{"compound": "Si(001)-2×1 surface without adsorbates", "system": "band of the rock of BH2 bonded to two Ge (one mode per cell) at the reacting site after the step BH3(g) → BH2* + H* (at the two atoms of one dimer (bare Ge and bare Ge)), slab model with a cell area of 2.4 nm²", "method": "rev-vdW-DF2", "remark": "not checked against measurements; the product may have lower forms", "infrared intensity (per cell, field normal to the surface) [km/mol]": 0.0}
{"compound": "the reaction Si2Cl6* → 2 SiCl3* on Si-terminated tetragonal MoSi2(112)", "method": "RPBE//rev-vdW-DF2", "remark": "the path may rise further; only an estimate, as no saddle converged", "energy of the transition state relative to the gas-phase reactant [eV]": 1.37}
{"compound": "bare W(110) surface", "system": "reaction Hf(NMe2)4 → C8H23HfN4* + H* (by C-H scission; Hf(NMe2)4 = tetrakis(dimethylamido)hafnium) at a full inhibitor layer of acetic acid (bound by AcOH → C2H3O2* + ½ H2; 7.4 per nm²), 1.48 nm² periodic slab model", "method": "r²SCAN+rVV10", "remark": "the inhibitors move aside, over an unknown barrier", "reacting C-H distance at the transition state [Å]": 1.61, "reacting H-W distance at the transition state [Å]": 1.92, "reacting C-W distance at the transition state [Å]": 3.15}
{"compound": "gaseous CoS2⁻", "system": "quintet, anion of: cobalt disulfide", "method": "ωB97X-D3(BJ)", "remark": "a ground state's spin is unsure", "Co-S distance (center to ligand) [Å]": 2.060, "S-Co-S angle [degrees]": 180}
{"compound": "the reaction CH3OH* → CH3* + OH* on Ni/Si-terminated NiSi(111)", "method": "optB88-vdW//rev-vdW-DF2", "remark": "the same calculation in rev-vdW-DF2 missed its lab check", "activation barrier from the adsorbed reactant [eV]": 0.78, "energy of the transition state relative to the gas-phase reactant [eV]": -0.05}
{"compound": "the transition state of the gas-phase ligand exchange RhCl(CO)2 + BH3 → RhH(CO)2 + BH2Cl", "system": "singlet path, step 2 of 2", "method": "ωB97X-D3(BJ)", "Rh-Cl distance (bond that the reaction breaks) [Å]": 2.70, "Rh-Cl Mayer bond order (bond that the reaction breaks)": 0.23, "B-H distance (bond that the reaction breaks) [Å]": 1.38, "B-H Mayer bond order (bond that the reaction breaks)": 0.54, "Rh-H distance (bond that the reaction forms) [Å]": 1.72, "Rh-H Mayer bond order (bond that the reaction forms)": 0.37}
{"compound": "beta-Si3N4", "space_group": "P63/m", "system": "As on N's site, charge +1, spin 1/2, on the N site with 3 Si at a mean 1.73 Å, about C3h symmetry, nucleus: Si with 4 N at 1.72 to 1.74 Å, 3.98 Å from the atom with the most spin, mean of 6 alike", "method": "HSE06", "remark": "this charge is never the stable one", "net spin on the atom (in its Voronoi cell) [electrons]": 0.000}
{"compound": "non-crystalline InGaZnO4", "system": "Zn atom (with a share of the trapped electrons; neighbours O at 1.97, 2.04 and 2.05 Å; nearest metal Ga at 2.50 Å; 4.31 Å from the defect) at interstitial H (charge -1; as a hydroxyl; nearest metals Ga at 2.2 Å, Zn at 2.3 Å, Ga at 2.7 Å, Ga at 2.7 Å and In at 3.0 Å)", "method": "LAK on r²SCAN geometries", "remark": "such values missed their lab check; a learned potential made the glass; metals trap two of the electrons, and in HSE06 such forms are almost never as stable as charge +1", "quadrupole coupling C_Q of ⁶⁷Zn [MHz]": -19.2, "field-gradient asymmetry η": 0.42}
{"compound": "Ga-doped wurtzite Al0.67Sc0.33N with Ga on 8.33% of cation sites", "system": "0 GPa, Al28Sc16Ga4N48 quasirandom supercell, single configuration", "method": "PBEsol", "remark": "the same calculation in HSE06 missed its lab check", "calculated band gap (counting any defect levels) [eV]": 3.22}
{"compound": "gaseous CoO(OH)", "system": "name: hydroxooxocobalt", "method": "binary-encounter-Bethe (BEB) theory on Hartree-Fock orbitals with an ωB97M-V threshold", "remark": "not checked against measurements; its ionization threshold is unsure; Hartree-Fock's electronic state may differ from DFT's", "electron-impact ionization rate coefficient (Maxwellian electrons, kT = 2 eV) [m³/s]": 5.8e-17, "electron-impact ionization rate coefficient (Maxwellian electrons, kT = 3 eV) [m³/s]": 6.2e-16, "electron-impact ionization rate coefficient (Maxwellian electrons, kT = 5 eV) [m³/s]": 5e-15, "electron-impact ionization rate coefficient (Maxwellian electrons, kT = 10 eV) [m³/s]": 3.1e-14}
{"compound": "pair of neutral Be and Mn atoms in vacuum", "system": "most stable electronic state found, plus sign indicates excess positive charge on the Mn side", "method": "scalar-relativistic r²SCAN", "dipole moment (0.1 Å apart) [D]": 1.59, "dipole moment (0.125 Å apart) [D]": 2.41, "dipole moment (0.15 Å apart) [D]": 2.41, "dipole moment (0.2 Å apart) [D]": 2.31, "dipole moment (0.25 Å apart) [D]": 2.23, "dipole moment (0.3 Å apart) [D]": 2.21}
{"compound": "polar o-phase (Pca21) ZrO2 (001) film with 2 layers of metal ions and vacuum on both sides", "system": "1×2 slab, polar c axis, 1 extra O²⁻ on the as-cut positive face and as many missing from the as-cut negative face per 53 Å² cell", "method": "r²SCAN+rVV10", "remark": "not checked against measurements", "energy of the crystal that it was cut from relative to the bulk monoclinic (P21/c) phase [meV per cation]": 34.8}
{"compound": "a single Cu adatom on Co(0001) with Cu in a quarter of its top layer", "method": "RPBE", "remark": "the added element's arrangement is assumed", "distance to the nearest Co atom (at the easiest hop's saddle) [Å]": 2.33, "height above the clean surface's outermost atom (at the easiest hop's saddle) [Å]": 1.82, "Bader charge (at the easiest hop's saddle) [e]": 0.02, "magnitude of its Hirshfeld spin moment (at the easiest hop's saddle) [μB]": 0.03}
{"compound": "an antiparallel bilayer of BN in Ab Cb stacking", "system": "sites lettered from the bottom, anions in capitals", "method": "r²SCAN+rVV10", "remark": "not checked against measurements", "energy relative to Ab Ba stacking [meV per unit cell]": 3.91}
{"compound": "amorphous Al2O3 with 7.2 OH per nm²", "system": "reaction C2H5S2* + H* → ethanedithiol at a full inhibitor layer of 1,2-ethanedithiol (bound by ethanedithiol + OH* → C2H5S2* + H2O; 2.7 per nm²), 1.11 nm² cell", "method": "transition-state theory on rev-vdW-DF2//r²SCAN+rVV10", "remark": "r2SCAN+rVV10 missed its lab check on layers' densities and losses; one patch of a glass that a learned potential made; the loss may only thin the layer; the reference surface relaxed to a lower form; the slab has a lower form", "log10 of the net rate per site in s⁻¹, ignoring competing reactions (150 °C)": 6.5, "log10 of the net rate per site in s⁻¹, ignoring competing reactions (250 °C)": 8.6, "log10 of the net rate per site in s⁻¹, ignoring competing reactions (350 °C)": 10.0, "log10 of the net rate per site in s⁻¹, ignoring competing reactions (450 °C)": 11.0}
{"compound": "Ir(111) slab with a p(2×2) array of O adatoms in threefold fcc positions (¼ monolayer)", "system": "W atom (bonded to 5 Cl, and to O of the surface) of intact adsorbed WCl5, adsorbed at a surface density of 0.98 × 10¹⁴ per cm²", "method": "PBEsol ΔSCF on r²SCAN+rVV10 geometries", "remark": "its lab check passed, but had no case like this; its calibration, in a metal, may not carry over; a bond of the surface opens; less sure for a transition metal in a compound", "core-level W 4f7/2 binding energy (from the Fermi level, calibrated to one measured line) [eV]": 33.07}
{"compound": "gas-phase dissociation PH2(SiMe3) → PH(SiMe3) + H", "method": "CCSD(T)//ωB97X-D3(BJ)", "remark": "not checked against measurements", "bond dissociation energy at 0 K [eV]": 3.47}
{"compound": "aluminum cluster containing 6 atoms on alpha-cristobalite SiO2(101), single silanol density 4.9 per nm²", "method": "r²SCAN+rVV10", "remark": "this method missed its lab check; reactions weren't searched for, so a lower one may exist", "energy of a form that breaks surface bonds, relative to the lowest intact form [eV]": -1.25}
{"compound": "rutile cell of 8 TiO2 formula units with 2 Ti replaced with Al and 1 O atom removed", "system": "lowest arrangement found, (110) film strained 50% of the way to the lattice of MoO2, space group Cm, the ideal rutile cell's axes a ≤ b, single domain at 0 K and fixed strain", "method": "PBEsol", "remark": "the same calculation in r2SCAN+rVV10 missed its lab check; the cell is polar, so this may be a frozen ferroelectric's response; undoped rutile TiO2 comes out much too soft", "lowest principal static permittivity": 33.2, "middle principal static permittivity": 47.7, "highest principal static permittivity": 113}
{"compound": "free-standing (110) film of 8 cation layers cut from zinc blende (F-43m) ZnO", "system": "indexed with a = 4.5 Å, b = 4.5 Å, c = 4.5 Å, no adsorbates", "method": "r²SCAN+rVV10", "remark": "not checked against measurements", "surface energy (mean of both faces) [J/m2]": 1.34, "energy relative to the bulk wurtzite (P63mc) phase [meV per cation]": 322.6, "energy of the crystal that it was cut from relative to the bulk wurtzite (P63mc) phase [meV per cation]": 17.1, "magnitude of the difference between its faces' vacuum levels [eV]": 0.00}
{"compound": "Si(001)–SiO2 interface", "system": "Si atom (bonded to 4 O at 1.59 to 1.63 Å; 1.6 Å into the amorphous SiO2 from the interface) in a stack", "method": "HSE06", "remark": "one small model of the interface", "intrinsic-atomic-orbital (IAO) charge of Si (ground state) [e]": 1.84}
{"compound": "gas-phase reaction CH3F → CHF + H2", "method": "rev-vdW-DF2//PBE0-D3(BJ)", "remark": "not checked against measurements", "reaction enthalpy at 298 K [kJ/mol]": 379.0}
{"compound": "As2Se3", "space_group": "C2/m", "system": "Si on Se's site, on the 4i site with 3 As neighbours at a mean 2.64 Å", "method": "r²SCAN+rVV10", "Bader charge of the Si atom (defect charge 0) [e]": 0.81, "Bader charge of the Si atom (defect charge -2) [e]": 0.46}
{"compound": "hydrogen interstitial (H_i) in a-In-Ga-Zn-O with In:Ga:Zn = 1:4:1", "system": "sample #5, 174 atoms", "method": "DD-PBE0 + transition-state theory with r²SCAN prefactors", "remark": "a learned potential made the glass; the activation energy is too high, to judge by measurements", "log10 of the defect's diffusivity in cm²/s (charge +1, at 100 °C)": -21.9, "log10 of the defect's diffusivity in cm²/s (charge +1, at 200 °C)": -17.5, "log10 of the defect's diffusivity in cm²/s (charge +1, at 300 °C)": -14.5, "log10 of the defect's diffusivity in cm²/s (charge +1, at 400 °C)": -12.5}
{"compound": "C on O's site in a stack of amorphous HfO2 between TaN(001) electrodes", "system": "2.1 Å from the electrode's outer plane at interface 1, at a site bonded to 3 Hf + 1 Ta, 8.0×10¹³ per cm²", "method": "LAK", "remark": "one site in one model; only its sign was checked against measurements", "shift of the electron barrier (positive if the effective work function rises) [eV]": -0.12}
{"compound": "interstitial O at the coincidence interface of NiAl(110) with bcc Ta(110)", "system": "one solute atom per 0.70 nm², matched at 2:3 surface cells, rotated by 0°, Ta strained by 0.1% and 0.1%", "method": "r2SCAN", "remark": "not checked against measurements; an idealized interface, with no sites tried inside the Ta; the conductor would break within itself first", "free-surface segregation energy from an interstitial site in bulk NiAl (negative if bound) (solute on the Ta fracture surface) [eV]": -4.74}
{"compound": "gaseous Ta(NH2)3", "system": "name: triamidotantalum", "method": "r²SCAN-D4//ωB97X-D3(BJ)", "remark": "not checked against measurements; more diffuse functions might bind the anion more; the ion is at best metastable", "adiabatic electron affinity [eV]": 0.05, "anion vertical detachment energy [eV]": 0.04}
{"compound": "diffusion of the Al vacancy along the Σ3 (112)[1-10] symmetric tilt grain boundary in CsCl-type RuAl", "method": "RPBE", "remark": "not checked against measurements; not relaxed in its magnetic state", "segregation energy from the same defect in bulk RuAl (negative if bound) [eV]": -1.11}
{"compound": "intermediate in the aqueous cleavage of the Si-O bond of Si(OSiH3)2(SiH3)-OSiH3 (a cluster model of silicon's native oxide) by HF2⁻", "system": "3 further explicit waters, etchant at 1 mol/L, associative path; at this point: adduct", "method": "ωB97M-V/SMD//B3LYP-D4", "Si-O Wiberg bond order (bond to the leaving group)": 0.53, "intrinsic atomic orbital charge on the central Si [e]": 1.53, "intrinsic atomic orbital charge on the leaving O [e]": -1.01, "Si-F Wiberg bond order (new bond)": 0.41}
{"compound": "amorphous oxide with a metal composition of In:Ga:Zn = 2:2:1", "system": "Zn atom (bonded to 4 O; 2.56 Å from the defect) at interstitial H (charge -1; as a hydroxyl; nearest metals Ga at 2.4 Å, Zn at 2.6 Å, Zn at 2.6 Å, In at 2.8 Å and Ga at 2.9 Å)", "method": "r2SCAN", "remark": "not checked against measurements; a learned potential made the glass; it may ionize in a larger cell; metals trap two of the electrons, and in HSE06 such forms are almost never as stable as charge +1; without the cell's charged background, about 0.2 eV higher per unit of positive charge; with the core hole its sign may differ", "initial-state Zn 1s binding-energy shift (relative to its element's mean in the defect-free film) [eV]": -0.03, "initial-state Zn 1s binding-energy shift (relative to the same atom without the defect) [eV]": -0.03}
{"compound": "monoclinic HfO2", "space_group": "P21/c", "system": "Si on Hf's site next to interstitial H, charge 0, spin 1/2, about C1 symmetry, nucleus: Si with 3 O at 1.64 to 1.67 Å, part of the defect and with the most spin", "method": "PBEsol on HSE06 geometries", "remark": "this charge is never the stable one; the isotropic part lacks core polarization", "isotropic ²⁹Si hyperfine coupling a [MHz]": -1027, "axial ²⁹Si hyperfine coupling b (A∥ = a + 2b) [MHz]": -50.4}
{"compound": "bond-breaking step that turns adsorbed AlClF2 into adsorbed AlClF plus fluorine adatom on Al/Co-terminated CoAl(110)", "method": "RPBE//rev-vdW-DF2", "activation barrier from the adsorbed reactant [eV]": 0.69, "energy of the transition state relative to the gas-phase reactant [eV]": -0.47}